Calculated properties

At the r²SCAN+rVV10 with HSE06 band edges level, the H interstitial (H<sub>i</sub>) in sulvanite Cu<sub>3</sub>NbTe<sub>4</sub> in #215 shows a unpaired electrons (charge +1) of 0.00, a unpaired electrons (charge 0) of 1 and a unpaired electrons (charge -1) of 0.00.
At the r2SCAN level, the (100) surface plane of AgAl<sub>5</sub>S<sub>8</sub> in #216 (top layer half a layer of Ag, then 2 S, from the bulk band edges) shows an electron affinity of 3.60 eV.